Computed values

rev-vdW-DF2 predicts that MoO(HCl)(NH$_{2}$)Cl/β-Mo$_{2}$N(001) (mixed Mo/N termination) (remark: some starts fell apart, so it may be short-lived) has a net Bader charge of the adsorbate of -0.86 e, a Δφ on adsorption at 1.08 nm² per adsorbate of -0.40 eV and a highest-frequency harmonic mode of the adsorbate of 3423 cm⁻¹. r²SCAN+rVV10 gives CF$_{2}$ on Ge(100)-(2×1) with each dimer atom capped by a single Cl (associative (non-dissociative) adsorption at 0.78 nm⁻²) (remark: distant slab atoms move, so it may depend on the cell's size; at best metastable, as a reacted form is lower in r2SCAN+rVV10; a bond of the surface opens) a net Bader charge of the adsorbate of -0.73 e and an adsorption-induced vacuum level shift of -0.23 eV.